Simulation summary

crystal, system, theory, remark, result
bare (111)-oriented platinum surface, "Ge atom (in GeH; bonded to H, and to 3 Pt of the surface) of reacted GeH4 (split into GeH (on Pt) and 3 × H (on Pt)), adsorbate coverage of 0.94 per nm²", r2SCAN ΔSCF on r2SCAN+rVV10 geometries, not checked against measurements; a 3p hole stands in for the 3d one; other products may be lower, "core-level Ge 3d5/2 binding-energy shift (relative to Ge bonded to 4 H in gaseous GeH4, after adding the adsorbate-free surface's work function) -1.66 eV; initial-state part of the Ge 3d5/2 shift (relative to Ge bonded to 4 H in gaseous GeH4, after adding the adsorbate-free surface's work function) 2.11 eV; final-state (screening) part of the Ge 3d5/2 shift (relative to Ge bonded to 4 H in gaseous GeH4, after adding the adsorbate-free surface's work function) -3.77 eV"
pristine p(2×2)-reconstructed Ge(100) with buckled dimers, "Ge atom (in Cl2Ge; bonded to 2 Cl, and to Ge of the surface) of reacted GeCl4 (split into Cl2Ge (on Ge) and 2 × Cl (on Ge)), adsorbate coverage of 0.78 per nm²", PBEsol ΔSCF on r2SCAN+rVV10 geometries, "not checked against measurements; a 3p hole stands in for the 3d one; other products may be lower; less sure, as electrons probably drifted into a level that the hole pulls down", core-level Ge 3d5/2 binding-energy shift (relative to Ge bonded to 4 Cl in gaseous GeCl4) -4.04 eV
gaseous digermane (Ge2H6), "Ge atom (bonded to 3 H and Ge; one of 2 alike), isolated molecule", all-electron r2SCAN ΔSCF on r2SCAN+rVV10 geometries, -, core-level Ge 3d5/2 binding-energy shift (relative to Ge bonded to 4 H in gaseous GeH4) -0.48 eV
bare (110)-oriented tantalum surface, "Ge atom (in GeH; bonded to H, and to 4 Ta of the surface) of reacted GeH4 (split into GeH (on Ta) and 3 × H (on Ta)), adsorbate coverage of 0.81 per nm²", PBEsol ΔSCF on r2SCAN+rVV10 geometries, not checked against measurements; a 3p hole stands in for the 3d one; other products may be lower, "core-level Ge 3d5/2 binding-energy shift (relative to Ge bonded to 4 H in gaseous GeH4, after adding the adsorbate-free surface's work function) -3.70 eV"